{"formula": "rhombohedral Mg2TeS", "sg": "R3m", "xc": "r2SCAN+rVV10", "computed Kane energy at the minimum direct band gap [eV]": 0.90}
{"formula": "Cr2O4F", "sg": "C2/c", "case": "gap: HSE06, wavelength: 193, thickness: 500", "xc": "DFT (r2SCAN)", "computed Kane energy at the minimum direct band gap [eV]": 0.00}
{"formula": "Ba6PdTi2O11", "sg": "Immm", "xc": "r2SCAN+rVV10", "computed Kane energy at the minimum direct band gap [eV]": 0.00}
{"formula": "monoclinic Tl4CdNb2O8", "sg": "C2/m", "xc": "DFT (r2SCAN)", "computed Kane energy at the minimum direct band gap [eV]": 0.18}
{"formula": "monoclinic zirconia", "xc": "DFT (r2SCAN)", "computed Kane energy at the minimum direct band gap [eV]": 0.54}
{"formula": "orthorhombic Ta2O3Cl3", "sg": "Amm2", "case": "gap: G0W0, wavelength: 428, thickness: 500", "xc": "DFT (r2SCAN)", "computed Kane energy at the minimum direct band gap [eV]": 0.00}
{"formula": "cubic boron arsenide", "case": "gap: HSE06, wavelength: 589, thickness: 500", "xc": "DFT (r2SCAN)", "computed Kane energy at the minimum direct band gap [eV]": 12.70}
{"formula": "triclinic Y4Si3H4Br4F10", "sg": "P-1", "xc": "DFT (r2SCAN)", "computed Kane energy at the minimum direct band gap [eV]": 2.93}